DFT results

At the r2SCAN meta-GGA level, tetragonal Ga₂Au₂Y [P4/nmm, No. 129] shows a reflectivity at 450 nm of 45 %, a reflectivity at 550 nm of 55 %, a reflectivity at 633 nm of 60 % and a reflectivity at 650 nm of 62 %.